{"compound": "TS of the addition channel leading to W(HCOO)(OH)Cl2 in the gas-phase reaction of WO2Cl2 with HCHO", "system": "elementary reaction 1 of 2 in the spin-singlet route", "method": "ωB97X-D3(BJ)", "O-C Mayer bond order (additional bond between the two reactants)": 0.32, "total Hirshfeld charge on the first reactant's atoms [e]": -0.11}